DFT results

AFQMC on the volume (with the RPA's size correction) predicts that ZnGaAlO4 [Imma] has an AFQMC bulk modulus of 207 GPa, an AFQMC equilibrium volume of 9.94 A^3/atom and a relative AFQMC correction to the equilibrium volume of 0.7 %. DFT (r2SCAN) gives Ni3In2S2 [R-3m] a cell volume per atom of 16.1 A^3/atom. a learned potential, quasi-harmonic to first order, on a structure that the potential relaxed and DFT didn't predicts that Mn2FeNbO6 [R3] has a thermal expansion coefficient along the c axis at 300 K from a machine-learned potential of 6.5 10⁻⁶/K. hybrid DFT (HSE06) predicts that La3SbO3 [C2/m] has a calculated bandgap of 1.27 eV. r2SCAN+rVV10 predicts that Pb3SnTe4 [Pm-3m] (remark: without spin-orbit coupling) has a calculated bandgap of 0.20 eV. DFT (r2SCAN) predicts that MnCo4Al3 [Pmmm] (remark: the magnetic order is undecided) has a magnetic moment per atom of 0.58 μB per atom. DFT (r2SCAN) predicts that RhPt3 [I4/mmm] has a calculated bandgap of 0.00 eV. DFT (r2SCAN) gives the (01-1) surface plane of Na4FeAl3O8 [P1] (remark: may be polar) a specific surface energy of 1.32 J m-2. DFT (r2SCAN) gives CuPN2 [I-42d] a crystal density of 5.32 g/cm^3, a signed distance to the hull of all other phases (positive above) of 16 meV atom⁻¹ and a cohesive energy per atom of 4.48 eV per atom. vdW-DF3-opt2 gives PdSeO3 [P21/m] a formation enthalpy of -0.70 eV per atom. DFT (r2SCAN) gives B19 TiPd (remark: the magnetic order is undecided) a maximum magnetic moment on an individual atom of 0.70 Bohr magnetons, a magnetisation μ_0M of 0.00 T, an absolute value of the spin polarization at E_F of 0.00 % and a FM stabilisation energy against the most favourable competing order of -2 meV per magnetic atom. DFT (r2SCAN) gives Ca2BeN2 [C2/m] a magnetic moment per atom of 0.00 μB per atom. derived from G0W0 from HSE06 gives CsCu2I3 [Cmcm] a band gap increase from HSE06 to G0W0 of 0.33 eV. diffusion Monte Carlo on cohesion (with LDA's fixed nodes, against r2SCAN) predicts that cubic MgZrF6 has a DMC correction to E_coh of -0.01 eV per atom. G0W0 from HSE06 with spin-orbit coupling gives ZrGe [Pnma] a signed inversion gap at the G0W0 level (negative when bands are inverted) of -0.97 eV and an energy margin of the class assignment at the G0W0 level of 0.97 eV. PBEsol+DMFT at 600 K with a fixed double counting, paramagnetic gives FeGa [R-3m] a band gap of the paramagnetic state from DMFT of 0.0 eV, a largest instantaneous local magnetic moment along one axis from DMFT of 2.25 Bohr magnetons and a long-time local moment from DMFT of 1.65 Bohr magnetons. spin-polarised G0W0 from HSE06 (with PBEsol+U's spin-orbit coupling added) predicts that Ti2VO4 [C2/c] (start: HSE06) has a fundamental gap from one-shot GW on top of HSE06 including spin–orbit effects of 2.18 eV, a conduction band edge spin splitting (HSE06+G0W0 with SOC) of 0.00 eV and an E(lowest empty d) − E_CBM (G₀W₀/HSE06 + SOC) of 0.00 eV. PBEsol+DMFT at 600 K with a fixed double counting predicts that spinel CdCr2S4 [Fd-3m] (double counting: fixed, bands: pbesol, kelvin: 600) has a DMFT magnetic-ion character of the band-edge states (lesser of the two edge values, 0 if there is no gap or a broad band defines it) of 53 % and an average long-lived magnetic moment of the Cr atoms from DMFT of 3.15 Bohr magnetons. DFT (r2SCAN) predicts that Fe3Pt5 [Ibam] has a magnetic moment per atom of 1.48 μB per atom. DFT (r2SCAN) gives Fe13Ge2 [C2/m] a cell volume per atom of 11.9 A^3/atom. hybrid DFT (HSE06) gives Zn3Te2S [P3m1] a calculated bandgap of 1.37 eV. DFT (r2SCAN) predicts that TiFeNi6 [P4/mmm] has a cell volume per atom of 11.1 A^3/atom. DFT (r2SCAN) predicts that Ca5Ac2 [I4/mmm] has a formation enthalpy of 0.00 eV per atom. r2SCAN+rVV10 predicts that GeSb4Po7 [P-3m1] has a crystal density of 8.36 g/cm^3, a cohesive energy per atom of 2.71 eV per atom and a density of states at the Fermi energy of 0.01 per eV per atom. the RPA on the volume (on r2SCAN's orbitals) predicts that Zr2Be17 [R-3m] has a V_RPA of 9.33 A^3/atom. r2SCAN+rVV10 predicts that rhombohedral perovskite BiAlO3 has a cell volume per atom of 11.0 A^3/atom. r2SCAN+rVV10 predicts that BiInO2 [R-3m] has a B_0 of 129 GPa. DFT (r2SCAN) gives TiTa2Fe8Al [P3m1] a magnetic moment per atom of 1.33 μB per atom. DFT (PBEsol) predicts that Sr2CdAs2 [Cmc21] has a calculated bandgap of 0.56 eV. the RPA on the bulk modulus (on r2SCAN's orbitals) gives Hf5Ga2C3 [R-3m] a B_0 (RPA) of 166 GPa. r2SCAN+rVV10 gives astrakhanite (Na2Mg(SO4)2·4H2O) a crystal density of 2.32 g/cm^3, a signed distance to the hull of all other phases (positive above) of -4 meV atom⁻¹ and a cohesive energy per atom of 4.14 eV per atom. Measurements on it find a density of 2.25 g/cm³ (bloedite). DFT (r2SCAN) gives thortveitite-type Cd2V2O7 a crystal density of 4.71 g/cm^3, a signed distance to the hull of all other phases (positive above) of -41 meV atom⁻¹ and a cohesive energy per atom of 5.02 eV per atom.